| compound | space group | functional | coefficient of linear thermal expansion parallel to c at 300 K from DFT with the r2SCAN functional [10⁻⁶/K] |
|---|---|---|---|
| AgCuZnGeTe4 | I-4 | r2SCAN+rVV10, quasi-harmonic to first order | 4.3 |